Computed values

Formula	Symmetry	Functional	Result
ScCr6Si6	P6/mmm	DFT (r2SCAN)	distance between nearest silicon atoms 2.42 Å; Cr–Si nearest-neighbor distance 2.45 Å; Sc–Si nearest-neighbor distance 2.80 Å
monoclinic C₃H₁₁AlOSi	C2/c	hybrid DFT (HSE06)	computed smallest direct gap 6.62 eV; computed SOC-corrected band gap 6.61 eV